Q: What does DFT-r2SCAN give for an O atom (bonded to 1 In, 2 Ga and 1 Zn; 2.69 Å from the defect) at an O vacancy holding one H (charge +1; as H on metal; the missing O was bonded to 1 In, 1 Ga and 1 Zn; nearest metals In at 1.7 Å, Ga at 2.1 Å, Zn at 2.2 Å, Zn at 2.8 Å and Ga at 3.0 Å) in amorphous InGaZnO4 (cooled at 3 K/ps) (remark: such values missed their lab check; a learned potential made the glass)?
A: The ¹⁷O C_Q is -4.53 MHz and the quadrupolar asymmetry is 0.17.

Task: estimate the r2SCAN+rVV10 result for the reaction [C2H3O2]* + MoO2Cl2 → Cl* + [C2H3O2]MoO2Cl* at a full inhibitor layer of acetic acid (bound by AcOH → C2H3O2* + ½ H2; 5.6 per nm²) on bare TiN(100) (1.78 nm² cell) (remark: not checked against measurements; from a constrained structure, not a true saddle; the adsorbed precursor is ionized, so this holds only at about one per cell).
Answer: transition-state energy relative to the adsorbed state 0.96 eV

Q: What does RPBE//rev-vdW-DF2 give for CH₂CHCHCH₂* on Ir(111) (remark: the same calculation in rev-vdW-DF2 missed its lab check)?
A: The Ead (negative = bound) is -1.03 eV and the E_f (vs. CH₄(g), H₂(g)) is 4.04 eV.

Q: What does HSE06//r2SCAN+rVV10 give for the removal of one surface atom as ZnBr2(g) on initially bare wurtzite ZnO(10-10), after replacing 3.0 O per nm² by 2 Br each (1.34 nm² cell) (remark: not checked against measurements; a rebuilt layer, which a real surface needn't reach; an upper bound)?
A: The E_removal (easiest site found, any ligands from the surface) is 2.11 eV.